Calculated properties

N3Sc2Y (Immm, No. 71) by r2SCAN → static εr 99.7
Be5Pt (F-43m, No. 216) by r2SCAN → static εr 31.3
CrF6Pd (P-1, No. 2) by r2SCAN+U and HSE06 → static εr 5.8
AlBi3S6 (Cmc21, No. 36) by r2SCAN and r2SCAN+rVV10 → static εr 61.2
BrOTi (Pmmn, No. 59) by r2SCAN+U+rVV10 and HSE06 → static εr 11.2
C8H10K2N2Zn (C2/c, No. 15) by r2SCAN and r2SCAN+rVV10 → static εr 4.3
AsCoO6Sb (P-31c, No. 163) by r2SCAN+U and HSE06 → static εr 10.6
Ca2CuF6 (Cmce) by r2SCAN and HSE06 → static εr 6.8
KCuPO4 (Cmce) by r2SCAN and HSE06 → static εr 6.1
As4F18Fe (P21/c, No. 14) by r2SCAN+U+rVV10 and HSE06 → static εr 4.9
Ag2HgSe2SiTe2 (C2, No. 5) by r2SCAN and r2SCAN+rVV10 → static εr 16.0
GeO6Pd2 (C2/m, No. 12) by r2SCAN and r2SCAN+rVV10 → static εr 11.2
MnGaMoO6 (P42nm) by r2SCAN+U and HSE06 → static εr 27.1
rock-salt PbTe (Fm-3m) by r2SCAN and r2SCAN+rVV10 → static εr 271.0 [observed: static permittivity = 400 (300 K, paraelectric; small-field value at 77 K about twice as large)]
IrNa4O4 (I4/m, No. 87) by r2SCAN and HSE06 → static εr 7.9
Sr2B5O9(OH)·H2O (P1, No. 1) by r2SCAN → static εr 7.5